Computed values

According to r2SCAN, of the electrons alone, at long wavelengths, Bi3NaS5 (C2/m, No. 12) has a birefringence of 0.557 and a refractive index of 3.259.